Simulation summary

[r2SCAN] Li₄Hg₄In₃ intermetallic [No. 10]: CIELAB lightness L* = 89, a* coordinate in CIELAB color space = 0.00, yellowness (b*) = 0.00, C*ab = 0.00